DFT results

In3Al3PSb5 (space group Pmm2) by GGA-PBEsol → V/N 24 Å³ per atom